First-principles data

- SiO2/4H-SiC(11-20) stack, Si vacancy (charge +2; 5.3 Å into the 4H-SiC from the interface; nearest its centre are C at 0.5 Å, C at 1.6 Å and C at 1.6 Å) in a stack: PBEsol on HSE06 geometries (remark: atoms' shifts narrowly missed their lab check; one small model of the interface; atoms move off their sites) initial-state shift in the 1s binding energy of one carbon atom caused by the defect centered 0.5 Å away 3.96 eV, defect-induced C 1s BE shift without final-state effects (mean of 2 atoms 1.6 Å from the defect center) 1.83 eV, initial-state shift in the 1s binding energy of one carbon atom caused by the defect centered 1.7 Å away 1.80 eV, initial-state shift in the 2p binding energy of one silicon atom caused by the defect centered 2.9 Å away 1.20 eV, defect-induced initial-state Si 2p binding-energy shift averaged over 2 atoms 3.0 Å from the defect center (lower-valued of 2 site types at that distance) 0.81 eV, mean defect-induced chemical shift of the silicon 2p binding energy (initial state, 2 atoms, higher-valued of 2 environments at 3.0 Å from the defect centre) 0.91 eV